Simulation summary

1. AsSO3F in P21/m: r²SCAN lowest optical phonon at the zone centre (negative if imaginary) -122.0 cm⁻¹
2. ZrPt4Sn in F-43m: HSE06 Poisson's ratio (Hill average) 0.368, longitudinal speed of sound in a polycrystal 4.309 km/s, transverse speed of sound in a polycrystal 1.968 km/s, elastic Debye temperature 254.8 K
3. rhombohedral SrB2PtO6 in R-3, +1% (11-20) biaxial strain: HSE06 calculated band gap 3.99 eV
4. LiAgPb2Br6 in R3: PBEsol bulk modulus 25 GPa